DFT results

r²SCAN predicts that P solute at the Σ3 (112)[1-10] STGB in fcc Rh (one Rh atom replaced by solute per 0.71 nm² of GB, 1.4 Å from the boundary plane) (remark: this method missed its lab check) has a segregation energy from a substitutional site in bulk Rh (negative if bound) of -0.75 eV.